Calculated properties

Q: What does r²SCAN-L give for MnLa2KO5 (Immm)?
A: The density of states within about 0.4 eV of the Fermi level is 0.176 states/eV per atom, the spin polarisation near the Fermi level is 99.76 % and the largest spin moment on one atom is 3.669 μB.

Task: estimate the DFT-HSE06 result for Ag substituting for Ru in Ba3ZrRu2O9 (P63/mmc) (1 in 4).
Answer: density of states within about 0.4 eV of the Fermi level 0.146 states/eV per atom

Q: What does rMS-RPBEl give for the point defect Ag_Pt (next to 12 Pt) in CuPt7 (Fm-3m) (1 in 28)?
A: The density of states within about 0.4 eV of the Fermi level is 1.124 states/eV per atom.

Q: What does BEEF-vdW give for the neutral point defect Va_Ni (next to 8 Al, 1 Co and 5 Ni) in Al6Ni3CoRu2 (P4mm) (48-atom cell)?
A: The density of states within about 0.4 eV of the Fermi level is 0.450 states/eV per atom.

Q: What does HISS give for Ir4Y2GeSi3 (P-4m2)?
A: The density of states within about 0.4 eV of the Fermi level is 0.364 states/eV per atom.

Task: estimate the DFT-PBEsol result for AlB2-type YB2 (P6/mmm).
Answer: density of states within about 0.4 eV of the Fermi level 0.341 states/eV per atom

Task: estimate the vdW-DF2 result for Al3Cu3NbTa (P4mm).
Answer: density of states within about 0.4 eV of the Fermi level 0.612 states/eV per atom

Q: What does DFT-r2SCAN give for Nb7TaN4 (P3m1)?
A: The density of states within about 0.4 eV of the Fermi level is 0.423 states/eV per atom.

Task: estimate the BEEF-vdW result for HfCoSi (Pnma).
Answer: density of states within about 0.4 eV of the Fermi level 0.694 states/eV per atom

Task: estimate the DFT-PBEsol result for Cu6CaSi2 (P4/mmm).
Answer: density of states within about 0.4 eV of the Fermi level 0.298 states/eV per atom

Q: What does DFT-PBEsol give for the point defect S_N (site 2 of 2) in NbTaN (Cm) (16.7% S)?
A: The density of states within about 0.4 eV of the Fermi level is 0.490 states/eV per atom.

Q: What does DFT-r2SCAN give for the neutral point defect Va_Pd in PdRhCa2N (P4/mmm) (40-atom cell) (remark: doubtful: the average over energy may be far from the value at the Fermi level itself, and can even change the other way)?
A: The density of states within about 0.4 eV of the Fermi level is 0.400 states/eV per atom.

Q: What does r²SCAN+SOC give for TaMo3Se7Te (P3m1)?
A: The density of states within about 0.4 eV of the Fermi level is 0.219 states/eV per atom.

Task: estimate the r²SCAN+D3(BJ) result for the neutral point defect I_Cl (site 2 of 3) in VCl2I (Amm2) (32-atom cell).
Answer: density of states within about 0.4 eV of the Fermi level 0.382 states/eV per atom, spin polarisation near the Fermi level 96.74 %, net spin moment of the cell 16 μB and largest spin moment on one atom 1.886 μB

Q: What does BEEF-vdW give for Al3AgTi2 (P3m1)?
A: The density of states within about 0.4 eV of the Fermi level is 0.731 states/eV per atom.

Task: estimate the DFT-HSE06 result for CoAl7Ir8 (I4/mmm) (close pair).
Answer: density of states within about 0.4 eV of the Fermi level 0.088 states/eV per atom, spin polarisation near the Fermi level 8.21 %, net spin moment of the cell 5.533 μB and largest spin moment on one atom 2.386 μB

Task: estimate the WC result for La4PoTe3 (Pm-3m).
Answer: density of states within about 0.4 eV of the Fermi level 0.741 states/eV per atom

Task: estimate the DFT-r2SCAN result for Si5C (Cm).
Answer: density of states within about 0.4 eV of the Fermi level 0.043 states/eV per atom

Q: What does DFT-r2SCAN give for the point defect W_Pd (site 2 of 2) in D024 Pd3Ti (P63/mmc) (1 in 36) (remark: doubtful: the average over energy may be far from the value at the Fermi level itself, and can even change the other way)?
A: The density of states within about 0.4 eV of the Fermi level is 0.414 states/eV per atom.

Task: estimate the LAK result for GaPd2Pt2Fe4Si2Ge (I4mm).
Answer: density of states within about 0.4 eV of the Fermi level 0.538 states/eV per atom, spin polarisation near the Fermi level -50.76 % and largest spin moment on one atom 2.599 μB

Q: What does HLE17 give for the neutral point defect Va_Ge (site 1 of 3) in Pt3NbCa2Ge4 (P-4m2) (30-atom cell)?
A: The density of states within about 0.4 eV of the Fermi level is 0.499 states/eV per atom.

Task: estimate the DFT-PBEsol result for V substituting for Ta (site 5 of 7) in Ta7WC4 (Pm) (1 in 14).
Answer: density of states within about 0.4 eV of the Fermi level 0.340 states/eV per atom

Q: What does r²SCAN+SOC give for SrIr2Si2 (I4/mmm)?
A: The density of states within about 0.4 eV of the Fermi level is 0.265 states/eV per atom.

Task: estimate the MS-PBEl result for PbGa2V8Si (I4/mmm).
Answer: density of states within about 0.4 eV of the Fermi level 0.731 states/eV per atom and energy of mixing from V4GaPb and V4GaSi in the P4/mmm structure 46.04 meV/atom

Q: What does BEEF-vdW give for the neutral point defect Sn_Ti in SnZnNbTi (Pmmm) (32-atom cell)?
A: The density of states within about 0.4 eV of the Fermi level is 0.542 states/eV per atom.

Q: What does vdW-DF-cx give for the point defect Bi_Si (site 1 of 3) in Zr2HfCo6Si6 (I4/mmm) (8.33% Bi)?
A: The density of states within about 0.4 eV of the Fermi level is 0.632 states/eV per atom.

Q: What does DFT-HSE06 give for the neutral point defect Ga_Pd (9-fold site) in Ga4Pd4Y3 (C2/m) (33-atom cell) (remark: doubtful: the average over energy may be far from the value at the Fermi level itself, and can even change the other way)?
A: The density of states within about 0.4 eV of the Fermi level is 0.428 states/eV per atom.

Task: estimate the DFT-PBEsol result for Rh substituting for Pt in PtAgF4 (Fmmm) (1 in 4).
Answer: density of states within about 0.4 eV of the Fermi level 0.844 states/eV per atom, spin polarisation near the Fermi level -33.01 % and net spin moment of the cell 4.779 μB

Task: estimate the TM result for Al2NiW (Fm-3m).
Answer: density of states within about 0.4 eV of the Fermi level 0.815 states/eV per atom

Task: estimate the TM result for the neutral point defect Va_Ag (site 1 of 2) in Ag3Au12Pd (P4/mmm) (32-atom cell).
Answer: density of states within about 0.4 eV of the Fermi level 0.323 states/eV per atom

Task: estimate the BEEF-vdW result for GaPd2Mn (P4/mmm).
Answer: density of states within about 0.4 eV of the Fermi level 0.543 states/eV per atom, spin polarisation near the Fermi level -58.62 % and largest spin moment on one atom 3.826 μB

Q: What does DFT-r2SCAN give for the point defect K_Ba (site 1 of 2) in 6H-RuBaO3 (P63/mmc) (1 in 6)?
A: The density of states within about 0.4 eV of the Fermi level is 0.647 states/eV per atom.